Simulation summary

## Eu3Co11C4 (space group P6/mmm, no. 191)
PBE+U results
net magnetic moment μ: 0.7 μ_B/atom

## TaWSe2Te2 (space group P-6m2)
PBE results
DOS near EF (about ±0.2 eV): 0.523 states/eV per atom

## HfZrO4 (space group P21, no. 4)
PBEsol results
electron effective mass m*: 1.32 m_e

## ZnMn5Ir2 (space group Amm2, no. 38), at the lattice parameters of MgMn5Ir2
PBE results
remark: doubtful
computed energy band gap: 0.0 eV

## TiTaRu2 (space group Fm-3m, no. 225)
r2SCAN results
remark: doubtful
DOS near EF (about ±0.2 eV): 0.764 states/eV per atom

## SrPbSn2O6 (space group Pmm2, no. 25)
MACE-MPA-0 (machine-learned potential) results
incompressibility: 119 GPa

## SnSi3O8 (space group C2, no. 5)
rigid-ion Morse (force field) results
remark: without LO-TO splitting
highest phonon wavenumber at q = 0 (without LO–TO splitting): 1057 cm^-1

## CuF (space group P63mc, no. 186)
SevenNet-l3i5 (machine-learned potential) results
volume per atom: 12 Å³ per atom

## Y3Ge6N11 (space group P4bm, no. 100), +0.5% biaxial strain parallel to (001)
PBEsol results
energy difference ΔE with respect to the unstrained lattice: 0.317 meV/atom
⟨σ∥⟩ (tension positive): 0.979 GPa

## Mg4GeSiO8 (space group P3m1, no. 156)
PBE results
electron effective mass m*: 0.41 m_e

## Na2BiAsSnS6 (space group P3)
SevenNet-l3i5 (machine-learned potential) results
formation energy from the elements: -0.6 eV per atom

## MnNiP2 (space group P-3m1, no. 164)
PET-OMat-S (machine-learned potential) results
lowest optical-branch frequency at the BZ center (negative for an imaginary mode): 154.6 cm^-1